DFT results

crystal & space group & system & method & remark & result \\
\hline
monoclinic HfO2 & P21/c & Lu on Hf's site next to Sn on Hf's site, charge -1 & r2SCAN & - & Bader charge of O (one atom 0.7 Å from the defect's centre) -1.31 e; Bader charge of O (one atom 2.3 Å from the defect's centre) -1.31 e; Bader charge of O (one atom 2.4 Å from the defect's centre) -1.30 e; Bader charge of O (one atom 2.5 Å from the defect's centre) -1.37 e; Bader charge of Hf (one atom 2.8 Å from the defect's centre) 2.65 e; Bader charge of O (mean over 2 atoms 3.0 Å from the defect's centre) -1.33 e \\
(101) face of alpha-cristobalite (SiO2) bearing 4.9 OCH3 groups per square nanometer & - & surface O atom (bonded to H and Si; donating an H bond to N; 1.2 Å below the adsorbate-free surface's top heavy atom) beside reacted NH3 (split into CH5N (with CH3 from the slab, with no bond to the surface) and H (on O)), at a coverage of 0.61/nm² & r²SCAN on r²SCAN+rVV10 geometries & other products may be lower & Bader charge of O (ground state) -1.51 e; Bader charge of O (with the core hole, counting its charge) -0.85 e \\